{"formula": "TiSnS4", "case": "sheet, -1% biaxial strain in its plane", "xc": "DFT (LDA)", "computed Eg [eV]": 0.00}
{"formula": "matlockite-type SrFCl", "sg": "P4/nmm", "xc": "HSE06@PBE", "computed Eg [eV]": 7.39}
{"formula": "hexagonal Ga2CuAuO4", "sg": "No. 187", "case": "P = 9 GPa", "xc": "HSEsol", "computed Eg [eV]": 1.56}
{"formula": "orthorhombic GeSiO4", "sg": "No. 20", "case": "using the SnSiO4 cell parameters", "xc": "DFT-r2SCAN", "computed Eg [eV]": 5.14}